Formula	Symmetry	Theory	Computed direct gap E_g^dir [eV]
LiMn2Cr3O8	R3m	PBE+U	0.56
Ba4MgO5	P4/nmm	r2SCAN	2.57
Ag2F6KMo	R-3	r2SCAN+U	2.02
KLaSe2	R-3m	HSE06	3.41